Computed values

| Crystal | Space group | Theory | Result |
|---|---|---|---|
| tetragonal ordered Cs0.5Na0.5N2 | #141 | r²SCAN | colour parameter L* 66; CIELAB a* 21; b* value 90; CIELAB chroma C* 93 |
| rhombohedral ZnRh4ZrSc2 | #166 | r²SCAN | spectral extent of optical hyperbolicity 0.00 eV; interband ε_2 averaged over 800–2500 nm 43 |
| tetragonal BiIn2Se | #141 | r2SCAN+rVV10 | modulus of elasticity in shear 25.0 GPa; E 65.1 GPa; Poisson ratio (ν) 0.30; volumetric mass density 7.85 g/cc; bulk modulus under hydrostatic loading 55.5 GPa; A_U 1.1 |
| orthorhombic LuKCs2Sb2 | #72 | r2SCAN+rVV10 | average Bader charge of Cs 0.70 e; average Bader charge of K 0.72 e; average Bader charge of Lu 1.59 e; average Bader charge of Sb -1.86 e |
| tetragonal ZrYLa2O | #123 | r2SCAN+rVV10 | ω_p 3.05 eV; r.m.s. Fermi speed 3.63 ×10⁵ m/s; figure of merit ρ_0λ 21.6 ×10⁻¹⁶ Ω m²; smallest principal plasma frequency 2.98 eV; maximum Drude plasma frequency 3.19 eV; ρλ product along the best axis 20.7 ×10⁻¹⁶ Ω m² |
| tetragonal Ir12Ru3Ni | #123 | r²SCAN | density of states at the Fermi level with spin-orbit coupling 0.83 per eV per atom; SOC-corrected cohesive energy 6.25 eV atom⁻¹ |
| tetragonal ordered ZrTiGe0.5Si0.5 | #99 | r²SCAN | ω_p 3.38 eV; r.m.s. Fermi speed 3.73 ×10⁵ m/s; figure of merit ρ_0λ 17.8 ×10⁻¹⁶ Ω m²; smallest principal plasma frequency 2.33 eV; maximum Drude plasma frequency 3.80 eV; ρλ product along the best axis 14.6 ×10⁻¹⁶ Ω m² |
| orthorhombic GaAgP2S6 | #61 | r2SCAN+rVV10 | in-plane electron mass 0.58 m0; electron effective mass m_n* (density of states) 0.63 m0; effective density of states at the conduction band edge at 300 K 1.3e+19 cm⁻³; energy separation to the next conduction band 0.04 eV; effective mass (holes) 6.4 m0; effective mass of holes within the layers 4.8 m0 |
| tetragonal Pt2CrTa | #123 | r²SCAN | Ta-5d N(E_F) per eV per Ta atom 0.99; Cr-3d N(E_F) per eV per Cr atom 1.47; Pt-5d N(E_F) per eV per Pt atom 0.43 |
| cubic Sr4Sb6O19 | #197 | r2SCAN shifted to the HSE06 gap | E_onset (direct absorption, α = 10/μm) 5.43 eV; direct contribution to the absorption coefficient at 589 nm 0.00 per μm; η_max of an ideal 0.5 μm thick solar cell (direct transitions only) 0.2 % |
| Nb8Ge | Fmmm | r²SCAN | average Bader charge of Nb 0.13 e; average Bader charge of Ge -1.05 e |
| triclinic Cr2ZnF12 | #2 | r2SCAN+U+rVV10 shifted to the HSE06 gap | n(0) 1.82; high-frequency dielectric constant 3.31; n(589 nm) 1.89; long-wavelength Δn 0.065; birefringence Δn at 589 nm 0.074; Abbe's number 11 |